Compound, Space group, Case, Functional, Result
TiCu2, Cmcm, "(110) surface, ending in Cu over Ti", r2SCAN meta-GGA, "Cu surface-atom displacement along the outward normal, referenced to the slab center -0.11 Å"
ErAl2Ge2, P-3m1, "(10-12) surface, ending in Ge over Al", r2SCAN meta-GGA, "Ge surface-atom displacement along the outward normal, referenced to the slab center 0.04 Å"
Ca3Si2As4, P21/c, "(010)-oriented surface, outermost layer Ca2As, subsurface As", r2SCAN meta-GGA, "As surface-atom displacement along the outward normal, referenced to the slab center 0.11 Å"
C-type FeP3O9, -, "(010)-oriented surface, outermost layer FeO, subsurface O", r2SCAN+U, "O surface-atom displacement along the outward normal, referenced to the slab center 0.17 Å; Fe surface-atom displacement along the outward normal, referenced to the slab center -0.67 Å"
Ba2Bi3, Immm, "(011) surface, ending in Bi over Ba", r2SCAN+rVV10, "Bi surface-atom displacement along the outward normal, referenced to the slab center 0.06 Å"
CaTe2O5, P21/c, "(100)-oriented surface, outermost layer O, subsurface Te", r2SCAN meta-GGA, "O surface-atom displacement along the outward normal, referenced to the slab center -0.16 Å"
Sr2PdO3, Immm, "(110)-oriented surface, outermost layer half a plane of O, subsurface Sr2PdO2", r2SCAN meta-GGA, "O surface-atom displacement along the outward normal, referenced to the slab center -0.35 Å"
Bi2TeO6, Cmce, "(110)-oriented surface, outermost layer O, subsurface Bi", r2SCAN meta-GGA, "O surface-atom displacement along the outward normal, referenced to the slab center 0.40 Å"